According to OFR2, SrSb2 (P21/m, #11) (remark: doubtful: it includes the strain energy of another functional's geometry) has an E_f of -0.74 eV/atom. At the DFT (PBEsol) level, the point defect Sb(Ta) (site 4 of 4) in a sheet of WTa4Se10 (1 out of 8) shows a mean density of states in a window of roughly ±0.4 eV centred on EF of 0.460 states/eV per atom. According to optB86b-vdW, the point defect Sn(Ga) in GaMg3Ca2 (R-3m, #166) (1 out of 4) has a mean density of states in a window of roughly ±0.4 eV centred on EF of 0.620 states/eV per atom. At the r2SCAN+rVV10 level, the (010) surface of alpha-PbO2 (Pbcn) (8.9 Å film) shows a surface energy of 1.25 J/m².